DFT results

| crystal | symmetry | method | remark | energy of formation [eV/atom] |
|---|---|---|---|---|
| LaZrC₄ | C2/m, #12 | SevenNet-0 (machine-learned potential) | doubtful: it relaxed to a cell whose proportions differ from the given one's by over 8% | -0.19 |
| K₂Be₂AsP | P6̄m2, #187 | PBEsol | - | -0.39 |
| CoFeB | Ima2, #46 | PBEsol | - | -0.35 |
| NaLiZrMoO₆ | R3, #146 | PBEsol | - | -2.49 |